compound, symmetry, system, method, remark, result
In6PSb5, C2/m, -, MACE-MPA-0 (machine-learned potential), -, atomic volume 27.4 Å³/atom
Co2Ga2IrMn2Ni, P-4m2, -, r²SCAN, -, density of states within about 0.4 eV of the Fermi energy 0.425 states/eV per atom; spin polarization around the Fermi energy 28.02 %; largest local spin magnetic moment μ_spin 3.432 μB
stannite-type Cu2GeTe4Zn, -, "tin dopant on a copper site (SnCu), 1-in-8 replacement", optB86b-vdW, -, calculated maximum gap around the Fermi energy 0.204 eV; calculated energy gap between occupied and unoccupied states 0.000 eV
Ta2Pt9Ag, P4/mmm, "neutral Pt vacancy (site 3 of 4), 24-atom cell", HSE, -, density of states within about 0.4 eV of the Fermi energy 0.331 states/eV per atom
InBi, P4/nmm, -, vdW-DF3-opt2, -, density of states within about 0.4 eV of the Fermi energy 0.391 states/eV per atom
S6Sn3Te2Zr, Cm, "chlorine dopant on a sulfur site (ClS) (site 2 of 4), 1-in-12 replacement", DFT-LDA, -, substitution energy E_sub -0.74 eV
GaIn6Sb7, P1, -, r²SCAN, -, lattice parameter a 4.596 Å; unit-cell edge length b 10.27 Å; c-axis lattice parameter 11.25 Å
AgAl2Co(110), Fm-3m, 6.4 Å thick film, GGA-PBEsol, -, density of states within about 0.2 eV of the Fermi energy 0.570 states/eV per atom
K2TlPO4, I-42m, -, GGA-PBEsol, -, atomic volume 17.5 Å³/atom
Ba3LaSn2O9, P-3m1, "Ga substituting for Sn, 1 in 4", r²SCAN, -, lattice parameter a 6.006 Å; c-axis lattice parameter 7.487 Å; average bond length at the dopant site (6 nearest neighbors) 2.001 Å; relative change in mean atomic volume -1.861 %
SeTeTlY, P-6m2, "neutral interstitial selenium (Se(i)), 32-atom supercell", GW (G0W0@r2SCAN), -, calculated maximum gap around the Fermi energy 1.536 eV; calculated energy gap between occupied and unoccupied states 1.536 eV
Ag2CO3 (silver carbonate), P2_1/m, "gold dopant on a silver site (AuAg), 1-in-12 replacement", PET-OMat-S (machine-learned potential), -, substitution energy E_sub 0.54 eV
Al3C4Y5, P4/mbm, "silicon dopant on a carbon site (SiC) (next to 1 Al), 1-in-16 replacement", r²SCAN, -, density of states within about 0.4 eV of the Fermi energy 0.285 states/eV per atom
Ag6Pt5(001), C2/m, 13.3 Å thick film, HSE12, -, electron work function 4.71 eV
beta-rubidium silanide(010), -, 13.4 Å thick film, r2SCAN+D3(BJ), -, electron affinity 1.53 eV
HfLuO5Sc, Cmc2_1, -, HSE, -, calculated maximum gap around the Fermi energy 6.395 eV; calculated energy gap between occupied and unoccupied states 6.395 eV
AlGe2MgY(11-20), P3m1, 6.4 Å thick film, HISS, -, calculated minimum direct band gap 0.428 eV
MgTi5, P-6m2, "(11-20) surface, 4.4 Å film", PET-OMat-S (machine-learned potential), -, E_surf 1.54 J/m2
B2 RuTi, Pm-3m, "silver dopant on a titanium site (AgTi), 1-in-16 replacement", MS-PBEl, -, density of states within about 0.4 eV of the Fermi energy 0.336 states/eV per atom
Au2CaIn(10-10), P6_3/mmc, 12.2 Å thick film, HSE, doubtful: it includes the strain energy of another functional's geometry, E_surf 1.01 J/m2
PPt6Y2(0001), R-3m, 5.7 Å thick film, HSE03, -, electron work function 4.92 eV
Ge2NiPdPt2, P-4m2, -, GGA-PBEsol, -, density of states within about 0.4 eV of the Fermi energy 0.248 states/eV per atom; mixing energy relative to PtNiGe and PtPdGe in the P4/nmm structure 16.79 meV per atom
CaO4Ru, I4_1, "neutral copper interstitial defect (Cu(i)), vs. pure elements, 24 atoms/cell", MACE-MPA-0 (machine-learned potential), -, E_f 0.35 eV
USSe, Pnma, -, r²SCAN, -, atomic volume 22.3 Å³/atom